Simulation summary

With MS-B86bl, we obtain for monoclinic Zn2Au2MgBa (C2/m) a D(E) averaged from about 0.4 eV below to about 0.4 eV above EF of 0.440 states/eV per atom.
With r2SCAN meta-GGA, we obtain for tetragonal GaZrSc2N (P4/mmm) a D(E) averaged from about 0.4 eV below to about 0.4 eV above EF of 0.490 states/eV per atom.
Calculations on Fe substituting for Ir (4-fold site) in Mg2Ir5AlB2 (P4/mbm) (1 in 20) with mBEEF yield a D(E) averaged from about 0.4 eV below to about 0.4 eV above EF of 0.281 states/eV per atom, a spin polarization near EF of -2.43 %, a net spin magnetic moment per cell of 1.933 μ_B and a largest on-site spin moment of 2.111 μ_B.
Calculations on O-site F (F_{O}) (next to 2 Ru) in tetragonal RuTiBa2O6 (P4/mmm) (1 of 18 replaced) with HSE06 hybrid DFT yield a D(E) averaged from about 0.4 eV below to about 0.4 eV above EF of 0.211 states/eV per atom.
With OFR2, we obtain for tetragonal AgAu5Ba8 (I-4) a D(E) averaged from about 0.4 eV below to about 0.4 eV above EF of 0.816 states/eV per atom.
Calculations on Ru-site Nb (Nb_{Ru}) in tetragonal Al3Ru2 (I4/mmm) (1 of 10 replaced) with HSE06 hybrid DFT yield a D(E) averaged from about 0.4 eV below to about 0.4 eV above EF of 0.205 states/eV per atom.
With HSE06 hybrid DFT, we obtain for a neutral H interstitial in ZnNbF6 (P312) (24-atom cell) (remark: doubtful: the run may have ended in a false, metastable or unconverged electronic or spin state) a D(E) averaged from about 0.4 eV below to about 0.4 eV above EF of 0.348 states/eV per atom.
Calculations on Si-site Ge (Ge_{Si}) (next to 1 Ir, 1 Si and 7 Y) in monoclinic IrY2Si2 (C2/m) (1 of 12 replaced) with r2SCAN-L (remark: doubtful: the average over energy may be far from the value at the Fermi level itself, and can even change the other way) yield a D(E) averaged from about 0.4 eV below to about 0.4 eV above EF of 0.581 states/eV per atom.